First-principles data

Compound  Symmetry  Case  Functional  Remark  Result
hydroxylated m-HfO2(-111) slab with 2.3 singly coordinated and 2.3 bridge-bonded OH groups per nm² of surface  -  C atom (bonded to 3 H and C; one of 3 alike) of intact adsorbed (2,4-dimethylpentadienyl)(ethylcyclopentadienyl)ruthenium, at a coverage of 0.76/nm²  r2SCAN on r2SCAN+rVV10 geometries  -  Bader effective charge of carbon in the ground state 0.01 e; Bader charge on C in the core-hole state, including the charge of the hole -1.09 e; gain in QTAIM electron population of the adsorbate due to the core hole (exaggerates the charge transfer) 0.07; spread of the C 1s initial-state shifts across like atoms (highest minus lowest) 0.20 eV
adsorbate-free Mo (110) facet  -  C atom (in CH3; bonded to 3 H, and to 3 Mo of the surface) of reacted HfCp2Me2 (split into C11H13Hf (on Mo) and CH3 (on Mo)), at a coverage of 0.89/nm²  r2SCAN on r2SCAN+rVV10 geometries  other products may be lower  Bader effective charge of carbon in the ground state -0.51 e; Bader charge on C in the core-hole state, including the charge of the hole -1.26 e; gain in QTAIM electron population of the adsorbate due to the core hole (exaggerates the charge transfer) 0.64
Si(100)-2×1 surface saturated with H–Si–Si–NH2 dimers, all oriented the same way within a row  -  C atom (in C9H24HfN3; bonded to 2 H, N and C; one of 3 alike) of the adsorbed product of the step N-H* + Hf(NEtMe)4 → N-Hf(NEtMe)3* + HNEtMe, at a coverage of 0.85/nm²  r2SCAN on r2SCAN+rVV10 geometries  the product may have lower forms  Bader effective charge of carbon in the ground state 0.43 e; Bader charge on C in the core-hole state, including the charge of the hole -0.73 e; gain in QTAIM electron population of the adsorbate due to the core hole (exaggerates the charge transfer) 0.12; spread of the C 1s initial-state shifts across like atoms (highest minus lowest) 0.33 eV
4H-silicon carbide  -  interstitial F atom (F_i), 4H polytype, charge +1, atom: C with 1 F at 1.50 Å and 3 Si at 1.86 to 1.88 Å, 1.5 Å from the defect  r2SCAN  -  ground-state partial charge on carbon from Bader analysis -1.54 e; shift in the QTAIM atomic charge of C from its value in the defect-free crystal 1.19 e
dehydrated amorphous SiO2 with strained, exposed Si sites and 1.4 free OH/nm²  -  C atom (in C6H15O3Si; bonded to 2 H, O and C; one of 3 alike) of reacted Si(OEt)4 (split into C6H15O3Si (on O) and C2H5O (on Si)), at a coverage of 0.69/nm²  r2SCAN on r2SCAN+rVV10 geometries  one small patch, and a learned potential made the glass; the surface is metastable, as it has a lower form; other products may be lower  Bader effective charge of carbon in the ground state 0.48 e; Bader charge on C in the core-hole state, including the charge of the hole -0.57 e; gain in QTAIM electron population of the adsorbate due to the core hole (exaggerates the charge transfer) 0.07; spread of the C 1s initial-state shifts across like atoms (highest minus lowest) 0.26 eV
hydroxylated (111) surface of bixbyite-type In2O3 with a bridging OH coverage of 3.4 nm⁻²  -  C atom (in C3H9Si; bonded to 3 H and Si; one of 3 alike) of the adsorbed product of the step O-H* + SiMe3(NMe2) → O-SiMe3* + HNMe2, at a coverage of 0.56/nm²  r2SCAN on r2SCAN+rVV10 geometries  the product may have lower forms  Bader effective charge of carbon in the ground state -0.71 e; Bader charge on C in the core-hole state, including the charge of the hole -1.39 e; gain in QTAIM electron population of the adsorbate due to the core hole (exaggerates the charge transfer) 0.11; spread of the C 1s initial-state shifts across like atoms (highest minus lowest) 0.38 eV
bare amorphous InGaZnO4  -  C atom (bonded to H, 2 C and Ru; one of 10 alike) of intact adsorbed RuCp2, coverage 0.86 per nm²  r2SCAN on r2SCAN+rVV10 geometries  one small patch, and a learned potential made the glass; a bond of the surface opens  Bader effective charge of carbon in the ground state -0.10 e; Bader charge on C in the core-hole state, including the charge of the hole -1.23 e; gain in QTAIM electron population of the adsorbate due to the core hole (exaggerates the charge transfer) 0.15; spread of the C 1s initial-state shifts across like atoms (highest minus lowest) 0.36 eV
gaseous diethylselenium (SeEt2)  -  C atom (bonded to 3 H and C; one of 2 alike), free gas-phase molecule  r2SCAN on r2SCAN+rVV10 geometries  -  Bader effective charge of carbon in the ground state 0.06 e; Bader charge on C in the core-hole state, including the charge of the hole -1.13 e
clean α-Al2O3(0001) surface  -  C atom (bonded to H, C and S; C-C 1.36 Å, C-S 1.71 Å) of intact adsorbed thiophene, at a coverage of 0.73/nm²  r2SCAN on r2SCAN+rVV10 geometries  -  Bader effective charge of carbon in the ground state -0.28 e; Bader charge on C in the core-hole state, including the charge of the hole -1.25 e; gain in QTAIM electron population of the adsorbate due to the core hole (exaggerates the charge transfer) 0.12
O-precovered Ru(0001) (0.25 ML, hcp sites, 2×2)  -  C atom (bonded to 3 H and N; C-N 1.46 Å; one of 4 alike) of intact adsorbed ZrCp(NMe2)3, at a coverage of 0.99/nm²  r2SCAN on r2SCAN+rVV10 geometries  -  Bader effective charge of carbon in the ground state 0.39 e; Bader charge on C in the core-hole state, including the charge of the hole -0.77 e; gain in QTAIM electron population of the adsorbate due to the core hole (exaggerates the charge transfer) 0.50; spread of the C 1s initial-state shifts across like atoms (highest minus lowest) 0.25 eV
clean (100) surface of germanium with p(2×2) ordering of buckled dimers  -  C atom (bonded to 2 C and O) of intact adsorbed acetylacetone (enol), at a coverage of 0.78/nm²  r2SCAN on r2SCAN+rVV10 geometries  less sure, as electrons probably drifted into a level that the hole pulls down  Bader charge on C in the core-hole state, including the charge of the hole -0.62 e; gain in QTAIM electron population of the adsorbate due to the core hole (exaggerates the charge transfer) 0.38
gaseous isopropoxodimethylgallium (GaMe2(OiPr))  -  C atom (bonded to 3 H and C; one of 2 alike), free gas-phase molecule  r2SCAN on r2SCAN+rVV10 geometries  -  Bader effective charge of carbon in the ground state 0.07 e; Bader charge on C in the core-hole state, including the charge of the hole -1.11 e; spread of the C 1s initial-state shifts across like atoms (highest minus lowest) 0.16 eV
adsorbate-free Cu (111) facet  -  C atom (bonded to H and 2 C; one of 2 alike) of intact adsorbed thiophene, at a coverage of 1.14/nm²  r2SCAN on r2SCAN+rVV10 geometries  -  Bader effective charge of carbon in the ground state 0.02 e; Bader charge on C in the core-hole state, including the charge of the hole -1.25 e; gain in QTAIM electron population of the adsorbate due to the core hole (exaggerates the charge transfer) 0.70
bare Ir(111)  -  C atom (bonded to O and 2 C, and to Ir of the surface; C-O 1.41 Å, C-C 1.44 to 1.50 Å, C-surface Ir 2.17 Å) of intact adsorbed acetylacetone (enol), coverage 0.98 per nm²  r2SCAN on r2SCAN+rVV10 geometries  -  Bader effective charge of carbon in the ground state 0.41 e; Bader charge on C in the core-hole state, including the charge of the hole -0.60 e; gain in QTAIM electron population of the adsorbate due to the core hole (exaggerates the charge transfer) 0.87
bare RuAl(110)  -  C atom (in C10H9Co2O4; bonded to 2 C and 2 Co) of reacted dicobalt hexacarbonyl tert-butylacetylene (split into C10H9Co2O4 (on Al and Ru), 2 × CO (on Ru) and H (on Ru)), coverage 1.00 per nm²  r2SCAN on r2SCAN+rVV10 geometries  other products may be lower  Bader effective charge of carbon in the ground state -0.23 e; Bader charge on C in the core-hole state, including the charge of the hole -1.19 e; gain in QTAIM electron population of the adsorbate due to the core hole (exaggerates the charge transfer) 0.99
BN  F-43m  C on N's site next to interstitial H, charge 0, atom: C with 1 H at 1.07 Å and 4 B at 1.56 to 1.69 Å, part of the defect  r2SCAN  -  ground-state partial charge on carbon from Bader analysis -1.89 e
TiSi2(001) (Strukturbericht C54, clean surface)  -  C atom (bonded to 3 H and C; C-C 1.52 Å) of intact adsorbed acetylacetone (enol), at a coverage of 0.64/nm²  r2SCAN on r2SCAN+rVV10 geometries  the thin slab distorts; the surface is metastable, as it has a lower form  Bader effective charge of carbon in the ground state -0.01 e; Bader charge on C in the core-hole state, including the charge of the hole -1.14 e; gain in QTAIM electron population of the adsorbate due to the core hole (exaggerates the charge transfer) 0.43
H:Si0.5Ge0.5(100)-(2×1) with both atoms of every dimer singly H-terminated  -  C atom (in C5H9O2; bonded to 2 C and O) of reacted acetylacetone (enol) (turned into C5H9O2 (with H from the slab, on Si)), at a coverage of 0.82/nm²  r2SCAN on r2SCAN+rVV10 geometries  one random arrangement of the alloy; other products may be lower  Bader effective charge of carbon in the ground state 0.59 e; Bader charge on C in the core-hole state, including the charge of the hole -0.60 e; gain in QTAIM electron population of the adsorbate due to the core hole (exaggerates the charge transfer) 0.12
amorphous Si3N4 with NH2 and NH surface densities of 4.3 and 4.3 nm⁻², respectively  -  C atom (bonded to 3 H and N; C-N 1.45 Å; one of 7 alike) of intact adsorbed Zr(NMe2)4, at a coverage of 0.86/nm²  r2SCAN on r2SCAN+rVV10 geometries  one small patch, and a learned potential made the glass; the surface is metastable, as it has a lower form; partly dissociated, with a bond stretched by over 18%; a bond of the surface opens  Bader effective charge of carbon in the ground state 0.33 e; Bader charge on C in the core-hole state, including the charge of the hole -0.74 e; gain in QTAIM electron population of the adsorbate due to the core hole (exaggerates the charge transfer) 0.09; spread of the C 1s initial-state shifts across like atoms (highest minus lowest) 0.74 eV
bare CoSi2(111), ending in a Si-Co-Si trilayer  -  C atom (bonded to O and W, and to Co of the surface) of intact adsorbed W(CO)6, coverage 0.91 per nm²  r2SCAN on r2SCAN+rVV10 geometries  partly dissociated, with a bond stretched by over 18%; at best metastable, as a reacted form is lower  Bader effective charge of carbon in the ground state 0.33 e; Bader charge on C in the core-hole state, including the charge of the hole -0.36 e; gain in QTAIM electron population of the adsorbate due to the core hole (exaggerates the charge transfer) 1.11
bare, unpassivated (10-10) AlN  -  C atom (in C2H3O2; bonded to 2 O and C) of reacted acetic acid (split into C2H3O2 (on Al) and H (on N)), at a coverage of 1.08/nm²  r2SCAN on r2SCAN+rVV10 geometries  other products may be lower; less sure, as electrons probably drifted into a level that the hole pulls down  Bader charge on C in the core-hole state, including the charge of the hole 0.47 e; gain in QTAIM electron population of the adsorbate due to the core hole (exaggerates the charge transfer) 0.56
gaseous 1-isopropylcyclopentadiene (iPrCpH)  -  C atom (bonded to 3 H and C; one of 2 alike), free gas-phase molecule  r2SCAN on r2SCAN+rVV10 geometries  -  Bader effective charge of carbon in the ground state 0.05 e; Bader charge on C in the core-hole state, including the charge of the hole -1.10 e; spread of the C 1s initial-state shifts across like atoms (highest minus lowest) 0.10 eV